First-principles data

Formula & Case & Functional & Remark & Result \\
\hline
amorphous Si$_3$N$_4$ with surface densities of 4.3 NH$_2$ and 4.3 NH per nm² & reaction N-H* + Ru(EtCp)2 → N-Ru(EtCp)* + EtCpH (Ru(EtCp)2 = bis(ethylcyclopentadienyl)ruthenium) at a full inhibitor layer of butanal (bound by butanal → C4H8O*; 0.9 per nm²), 1.16 nm² of surface per supercell & rev-vdW-DF2//r2SCAN+rVV10 & not checked against measurements; its edge-sharing tetrahedra may be unusually reactive; one patch of a glass that a learned potential made; the slab has a lower form & E$_{TS}$ relative to the separated reactants 1.53 eV; activation barrier from the adsorbed state 2.48 eV; increase in TS energy caused by the inhibitor, relative to the uninhibited surface, each at its best site -0.10 eV; E(adsorbed products) − E(separated reactants) 0.73 eV; E(separated products) − E(separated reactants) 1.78 eV \\
pristine Ru(0001) & reaction Ru(tmm)(CO)3 → Ru(tmm)(CO)2* + CO* (Ru(tmm)(CO)3 = tricarbonyl(trimethylenemethane)ruthenium) at a full inhibitor layer of acetylacetone (enol) (bound by Hacac → C5H7O2* + ½ H2; 2.5 per nm²), less one molecule per cell,, 1.57 nm² of surface per supercell & rev-vdW-DF2//r2SCAN+rVV10 & not checked against measurements; the top may be a constrained point on the way into the layer & E$_{TS}$ relative to the separated reactants 0.24 eV; increase in TS energy caused by the inhibitor, relative to the uninhibited surface, each at its best site 3.58 eV \\
methylated amorphous SiO2 (a model of SiOCH), with 2.8 Si-CH3 and 1.4 OH per nm² & reaction O-H* + Ru(EtCp)2 → O-Ru(EtCp)* + EtCpH (Ru(EtCp)2 = bis(ethylcyclopentadienyl)ruthenium) at a full inhibitor layer of benzoic acid (bound by PhCOOH + OH* → C7H5O2* + H2O; 0.7 per nm²), 1.45 nm² cell & HSE06-D3(BJ)//r2SCAN+rVV10 & not checked against measurements; an unconfirmed saddle; one patch of a glass that a learned potential made; the slab may have a lower form & E$_{TS}$ relative to the separated reactants 1.74 eV; activation barrier from the adsorbed state 2.66 eV; increase in TS energy caused by the inhibitor, relative to the uninhibited surface, each at its best site 0.50 eV \\
bare Cu(111) & reaction Ru(tmm)(CO)3 → Ru(CO)3* + tmm* (Ru(tmm)(CO)3 = tricarbonyl(trimethylenemethane)ruthenium) at a full inhibitor layer of butylamine (bound by BuNH2 → C4H10N* + ½ H2; 6.1 per nm²), 1.48 nm² cell & rev-vdW-DF2//r2SCAN+rVV10 & not checked against measurements; a surface atom is drawn up, over an unknown barrier; from a constrained structure, not a true saddle; its electronic state is in doubt & E$_{TS}$ relative to the separated reactants 3.02 eV; activation barrier from the adsorbed state 3.26 eV; increase in TS energy caused by the inhibitor, relative to the uninhibited surface, each at its best site 3.02 eV \\
amorphous SiN:H containing 20 at.% hydrogen (modeled as Si$_{44}$N$_{62}$H$_{26}$) & reaction Si-H + HBr → Si-Br + H2 of one molecule with one Si-H bond, for one reaction site picked to give a low-energy product, where H bonded to 1 Si is displaced from Si bonded to 1 H and 3 N, breaking a 1.48 Å bond & PBE0-D3(BJ) on r2SCAN+rVV10 geometries & barely checked against measurements; the glass is a bond-switching model; probably about 0.2 eV too low, to judge by coupled cluster on molecules & saddle-point energy (isolated molecule + pristine glass taken as zero) 0.88 eV; ΔE‡ relative to the molecule's lowest minimum beside the bond 1.67 eV \\
hydroxylated monoclinic ZrO$_2$(-111) with 4.5 bridging OH nm⁻² & reaction O-H* + Hf(NMe2)4 → O-Hf(NMe2)3* + HNMe2 (Hf(NMe2)4 = tetrakis(dimethylamido)hafnium) at a full inhibitor layer of butanethiol (bound by BuSH + OH* → C4H9S* + H2O; 3.0 per nm²), 1.33 nm² of surface per supercell & HSE06-D3(BJ)//r2SCAN+rVV10 & not checked against measurements & E$_{TS}$ relative to the separated reactants 0.25 eV; activation barrier from the adsorbed state 1.36 eV; increase in TS energy caused by the inhibitor, relative to the uninhibited surface, each at its best site 2.95 eV; E(adsorbed products) − E(separated reactants) -0.71 eV; E(separated products) − E(separated reactants) -0.78 eV \\
Si$_{28}$B$_6$P$_4$O$_{75}$ model of BPSG with three B and two P for every 14 Si & reaction P=O + NH3 → P(NH2)-OH of one molecule with one P=O bond, at one 1.45 Å bond picked for a low transition state, with the attacked P bonded to O at 1.45, O at 1.56, O at 1.57 and O at 1.58 Å, and the double bond's O to P at 1.45 Å, the 2nd of 2 such & r2SCAN+rVV10 & barely checked against measurements; the glass is a bond-switching model; probably about 0.2 eV too low, to judge by coupled cluster on molecules & saddle-point energy (isolated molecule + pristine glass taken as zero) 0.97 eV; ΔE‡ relative to the molecule's lowest minimum beside the bond 1.43 eV \\
clean TiSi$_2$(001) with the C54 structure & reaction MoCl5 → MoCl5* (between the inhibitors) at a full inhibitor layer of butylphosphonic acid (bound by BuPO3H2 → PC4H10O3* + H*; 3.8 per nm²), 1.57 nm² of surface per supercell & optB88-vdW//r2SCAN+rVV10 & not checked against measurements; the slab has a lower form; the top may be a constrained point on the way into the layer & E$_{TS}$ relative to the separated reactants -1.55 eV \\